r2SCAN+rVV10 gives a surface O atom (bonded to H and Si, and to Hf of the adsorbate; 0.6 Å below the adsorbate-free surface's top heavy atom) beside intact adsorbed Hf(OEt)4 on OH-terminated amorphous SiO<sub>2</sub> (4.1 OH nm⁻²) (coverage = 0.34/nm2) (remark: one small patch, and a learned potential made the glass; the surface is metastable, as it has a lower form; at best metastable, as a reacted form is lower) a bond length O-H of 0.97 Å, a bond length O-Si of 1.65 Å and a bond length O-Hf (to the adsorbate) of 2.37 Å.